Computed values

Within r²SCAN, an O atom (bonded to 2 In, 1 Ga and 1 Zn; 2.81 Å from the defect) at an O vacancy holding two H (charge +2; as one H on metal and a hydroxyl; the missing O was bonded to 2 In and 1 Zn; nearest metals In at 2.0 Å, In at 2.3 Å, Zn at 2.7 Å, Ga at 3.4 Å and Ga at 3.6 Å) in non-crystalline InGaZnO4 (remark: such values missed their lab check; a learned potential made the glass; the structure isn't a minimum in HSE06) is found to have a ¹⁷O C_Q of 3.11 MHz and an EFG asymmetry parameter η of 0.40.